Calculated properties

compound & symmetry & case & theory & result & experiment \\
\hline
C54 TiSi2 & Fddd & (100) surface, 3.6 Å film & GGA-PBE & workfunction 3.89 eV & TiSi2 (Fddd): work function 4 eV \\
Fe & I4/mmm & Mn substituting for Fe, 1 in 32 & GGA-PBE & average DOS within approximately ±0.4 eV of the Fermi level 1.244 states/eV per atom; spin polarisation near the Fermi level -0.53 %; M$_{tot}$ per cell 0.859 μB; largest single-site spin moment (m$_{max}$) 2.135 μB & - \\